MS-B86bl predicts that a freestanding sheet of HfSnSSe3 in Pm (layer number N = 1) (remark: doubtful: it includes the strain energy of another functional's geometry) has an E_f of -0.8 eV atom⁻¹.
MACE-MPA-0 (machine-learned potential) predicts that HfFe2Al in Immm has a Hill shear modulus of 98.68 GPa, an isotropic Young's modulus in the Voigt–Reuss–Hill (VRH) scheme of 246.2 GPa, an elastic stiffness c11 of 276.8 GPa, an elastic stiffness c12 of 105.0 GPa, an elastic stiffness c44 of 108.2 GPa and a Poisson's ratio ν_H in the Hill approximation of 0.247.
MS-PBEl predicts that the (110) surface of BaCa2Mg in P4/mmm (8.3 Å film) (remark: doubtful: it includes the strain energy of another functional's geometry) has an E_surf of 0.4 J m⁻².
rVV10 predicts that a sheet of Bi2Sb3GaTe9 in Cm (1 layer) (remark: doubtful) has an electron affinity of 5.0 eV.
rev-vdW-DF2 gives Sn3SiS4Te4 in P1 (remark: doubtful) a CBM effective mass of 0.58 m_e.
HSE predicts that an iron atom occupying a cobalt lattice site (site 1 of 2) in Co3C2Se2O10 in C2/m (1 out of 6) has a computed HOMO-LUMO energy gap ΔE_HL of 2.714 eV, a net spin magnetic moment per cell of 19 μB and a largest local magnetic moment (spin contribution) of 3.596 μB.
SCAN+rVV10 gives a Li2CaAg2As2(10-11) slab in R-3m (3.7 Å slab) a vacuum work function of 3.6 eV.
GGA-PBEsol predicts that an aluminum atom occupying a zinc lattice site in Cu3Zn in P63/mmc (1 out of 6) has a substitution energy E_sub of -0.5 eV.
HSE gives the neutral boron vacancy in GaBP2 in Pmc21 (supercell of 32 atoms) a computed width of the largest electronic gap close to E_F of 0.477 eV and a computed HOMO-LUMO energy gap ΔE_HL of 0.000 eV.
GGA-PBEsol gives Si substituting for B in AlBNP in P3m1 (1 in 9) (remark: doubtful) a net spin magnetic moment per cell of 0.159 μB and a largest local magnetic moment (spin contribution) of 0.004 μB.
PBEsol+D3 predicts that B7N4P3 in Cm (remark: doubtful) has a hole conductivity effective mass (directional harmonic mean) of 0.514 m_e.
DD-r2SCANH gives a hafnium atom occupying a zinc lattice site in ZnTe (x_Hf = 25%) a computed HOMO-LUMO energy gap ΔE_HL of 0.000 eV.
PBEsol+D3(BJ) gives an ordered InP0.75As0.25(11-20) slab in P3m1 (6.3 Å slab) an ionization potential of 5.4 eV.
GGA-PBEsol gives an iron atom occupying a beryllium lattice site in BeTe in F-43m (1 out of 16) a net spin magnetic moment per cell of 4 μB and a largest local magnetic moment (spin contribution) of 3.109 μB.
DFT-LDA gives the (010) surface of Rb2AgCl7 in C2/m (13.7 Å film) an electron affinity of 6.2 eV.
r2SCAN+D3(BJ) predicts that an iodine atom occupying a sulfur lattice site (site 4 of 5) in ordered HfSnS2.5Se1.5 in P3m1 (1 out of 15) (remark: doubtful) has a computed width of the largest electronic gap close to E_F of 0.581 eV.